{"compound": "Hf6TiC5N2", "space_group": "#8", "system": "neutral vacancy on the Hf sublattice (V(Hf)) (site 6 of 6), calculated in a cell of 42 atoms", "method": "TM", "DOS within ~0.4 eV of EF [states/eV per atom]": 0.176}
{"compound": "TaNb9C5", "space_group": "P3m1", "system": "Si substituting for C (site 5 of 5), 6.67% Si", "method": "HSE06", "DOS within ~0.4 eV of EF [states/eV per atom]": 0.291}
{"compound": "Sr3Mg9Zn2", "space_group": "#71", "method": "r²SCAN+D3(BJ)+SOC", "DOS within ~0.4 eV of EF [states/eV per atom]": 0.540}
{"compound": "WSi3C4", "space_group": "#42", "method": "GAM", "remark": "doubtful: the cells may be in different spin or electronic states, so their differences needn't come from the stated change", "DOS within ~0.4 eV of EF [states/eV per atom]": 0.514}
{"compound": "Ba2NiBiO6", "space_group": "Fm-3m", "system": "Ge substituting for Ni, 1 in 4", "method": "r2SCAN", "DOS within ~0.4 eV of EF [states/eV per atom]": 0.169}
{"compound": "Sc2SnAs", "space_group": "#166", "system": "neutral antisite Sc on the As sublattice (Sc(As)), calculated in a cell of 28 atoms", "method": "HSE06", "DOS within ~0.4 eV of EF [states/eV per atom]": 0.562}
{"compound": "Co6Mg3AlSi2", "space_group": "Immm", "method": "r²SCAN+rVV10", "DOS within ~0.4 eV of EF [states/eV per atom]": 0.289, "energy relative to the composition-weighted average of Co2MgSi and Co2MgAl in their Fm-3m forms [meV per atom]": -23.50}
{"compound": "Sc3C2", "space_group": "P-3m1", "system": "neutral C vacancy, 35-atom cell", "method": "LDA", "DOS within ~0.4 eV of EF [states/eV per atom]": 0.535}
{"compound": "Nb4AuSiC2", "space_group": "P-6m2", "system": "neutral Si-on-C antisite, 32-atom cell", "method": "PBEsol", "DOS within ~0.4 eV of EF [states/eV per atom]": 0.532}
{"compound": "Zr2IrCo3", "space_group": "#166", "method": "LDA", "DOS within ~0.4 eV of EF [states/eV per atom]": 1.251}
{"compound": "TiMo3Se2Te6", "space_group": "#156", "system": "S incorporated on the Te sublattice (S(Te)) (site 1 of 6), sublattice concentration 1/18", "method": "rVV10", "DOS within ~0.4 eV of EF [states/eV per atom]": 0.320}
{"compound": "Ge3C4", "space_group": "#8", "system": "Si incorporated on the Ge sublattice (Si(Ge)) (site 4 of 6), sublattice concentration 1/18", "method": "HSE12s", "DOS within ~0.4 eV of EF [states/eV per atom]": 0.130}
{"compound": "ScPt2Zn3", "space_group": "#191", "system": "Ta incorporated on the Sc sublattice (Ta(Sc)), sublattice concentration 1/6", "method": "PBEsol", "DOS within ~0.4 eV of EF [states/eV per atom]": 0.447}
{"compound": "BaTa5O8", "space_group": "P4/m", "system": "neutral N interstitial, 28-atom cell", "method": "mTASK", "DOS within ~0.4 eV of EF [states/eV per atom]": 0.184}
{"compound": "La2Pt3AgGe4", "space_group": "#21", "system": "Zn incorporated on the Ge sublattice (Zn(Ge)) (site 3 of 3), sublattice concentration 1/12", "method": "HSE06", "DOS within ~0.4 eV of EF [states/eV per atom]": 0.365}
{"compound": "Hf2NbCN2", "space_group": "#107", "system": "Zr incorporated on the Hf sublattice (Zr(Hf)) (next to 4 C and 2 N), sublattice concentration 1/10", "method": "PBEsol", "DOS within ~0.4 eV of EF [states/eV per atom]": 0.307}